First-principles data

With HSE06 hybrid DFT, we obtain for a vacancy of Zn next to interstitial H in InGaZnO4 (P2/m) (Ga and Zn ordered in rows, charge 0, spin 1/2, about C1 symmetry, nucleus: Ga with 4 O at 1.82 to 1.88 Å, 2.69 Å from the atom with the most spin) (remark: this charge is never the stable one; the isotropic part lacks core polarization) a smallest-magnitude principal value of the ⁶⁹Ga hyperfine tensor of -30.9 MHz, a ⁶⁹Ga principal hyperfine coupling constant (second largest in magnitude) of -31.5 MHz and a ⁶⁹Ga A-tensor eigenvalue of largest magnitude of -31.7 MHz.